We ran PBE+D3(BJ) on a (112̄0)-oriented surface of PbSiC₂ (space group P3m1) (slab thickness = 6.8 Å) and found that its electron affinity is 4.48 eV.
As measured, ZrO2 (phase not stated) has a mean surface energy of 0.6 J/m². When the (100) surface of ZrO2 (space group Pca21) (5.3 Å film) is calculated with rigid-ion Morse (force field), the surface energy is 2.42 J/m2.